| crystal | system | method | remark | Hf 4f7/2 CLS relative to the substrate component [eV] |
|---|---|---|---|---|
| monoclinic HfO₂ (1̄11) surface after fluorination (18.3 × 10¹⁴ F atoms/cm²) | surface Hf atom (bonded to 4 F and 4 O; 2.3 Å below the adsorbate-free surface's top heavy atom) beside intact adsorbed AlMe2Cl, coverage 0.76 per nm² | HSE06 ΔSCF on r2SCAN+rVV10 geometries | its lab check passed, but had no case like this; the surface is metastable, as it has a lower form; a bond of the surface opens; less sure, as electrons probably drifted into a level that the hole pulls down; less sure for a transition metal in a compound | 1.24 |